r2SCAN+D4 run on ordered In0.5Ga0.5S [P-3m1], sheet, 3L (remark: doubtful) finished: electron affinity = 4.58 eV
RPBE run on W2Ni [I4/mmm] finished: density of states within about 0.2 eV of the Fermi level = 1.396 states/eV per atom, mean Fermi velocity = 1.986 10⁵ m/s